First-principles data

Formula, Symmetry, Case, Functional, Ionization energy [eV]
Cs2FI, P4/mbm, "(100) surface, 17.4 Å film", GGA-PBEsol, 3.3